First-principles data

PET-MAD-S 1.6 (machine-learned potential) gives ordered Sn0.5Ge0.5 [P63mc, no. 186] a formation energy of 0.03 eV/atom.
PBEsol predicts that Al5InSb6 [P31m] has an electron effective mass of 0.15 m_e.